a collision-limit estimate on ωB97M(2)//PBE0-D3(BJ) gives the gas-phase reaction Mn(MeCp)2 → Mn(MeCp) + MeCp (remark: not checked against measurements; far from the other functionals; a ground state's spin is unsure) a log10 of an upper bound on the high-pressure rate constant in s⁻¹ (200 °C) of -22.1, a log10 of an upper bound on the high-pressure rate constant in s⁻¹ (300 °C) of -14.4 and a log10 of an upper bound on the high-pressure rate constant in s⁻¹ (400 °C) of -9.0.